First-principles data

Calculations on the (010) surface of PbC2O4·2H2O in Pnma (ending in 2 O over CH2) with r2SCAN+rVV10 yield an empty surface state depth below E_C of 0.13 eV and an isotropic part of the surface stress tensor (positive for tension) of -0.1 N/m.

Calculations on the (0001) NiGeO₃ surface in R3̄, No. 148 (terminated by Ni over 3 O) with r2SCAN+U yield an empty surface state depth below E_C of 0.65 eV and an isotropic part of the surface stress tensor (positive for tension) of -1.1 N/m.

With DFT (r2SCAN), we obtain for the (110) TaInZn₂N₄ surface in Pmn2₁, No. 31 (terminated by In over N) an empty surface state depth below E_C of 0.15 eV and an isotropic part of the surface stress tensor (positive for tension) of -0.9 N/m.

With DFT (r2SCAN), we obtain for the (100) TaCa₂N₃ surface in Cmc2₁, No. 36 (terminated by Ca over N) an empty surface state depth below E_C of 1.14 eV and an isotropic part of the surface stress tensor (positive for tension) of 1.5 N/m.

Calculations on a (001)-oriented surface of cupric tungstate (CuWO₄) in P1̄, No. 2 (terminated by half a layer of O over WO₂) with DFT (r2SCAN) yield an empty surface state depth below E_C of 0.51 eV and an isotropic part of the surface stress tensor (positive for tension) of 1.1 N/m.

With r2SCAN+U+rVV10, we obtain for the (22-1) surface of Fe3(PO4)2·8H2O in C2/m (ending in 2 H (out of FePOH2) over H, O2H (out of O3H2), O (out of OH), H (out of OH), OH (out of O3H2), FePO (out of FePOH2) and OH2) an empty surface state depth below E_C of 0.21 eV and an isotropic part of the surface stress tensor (positive for tension) of 0.5 N/m.

With r2SCAN+U, we obtain for the (101̄4) rhombohedral lanthanum cobalt manganese oxide surface (terminated by O over O and La₂CoMnO₂) an empty surface state depth below E_C of 0.47 eV and an isotropic part of the surface stress tensor (positive for tension) of 1.3 N/m.

Calculations on the (210) surface of Ca3SiO in Pm-3m (ending in half a plane of CaSi over Ca2O) with DFT (r2SCAN) yield an empty surface state depth below E_C of 0.14 eV and an isotropic part of the surface stress tensor (positive for tension) of 0.2 N/m.